cubic In₂O₃, Cu dopant on an In site, In site with O coordination number 6 and average bond distance 2.18 Å, supercell moment 2 μB for charge 0, 1 μB for charge -1, metastable atomic arrangement for charge -1 | r²SCAN (remark: one charge would lose its carrier to a band; such barriers missed their lab check, and real ones can be far lower) | classical electron capture barrier at charge 0 from the configuration coordinate diagram 0.22 eV
4H-SiC (space group P63mc), Os on Si's site, on the quasi-cubic site of Si, net spin 1 μB at charge +1 and 0 μB at charge 0, in a metastable form at charge 0 | DD-r2SCAN (remark: from an extrapolated curve; such barriers missed their lab check, and real ones can be far lower) | classical barrier to hole trapping by the defect in charge state 0, from configuration-coordinate curves 1.07 eV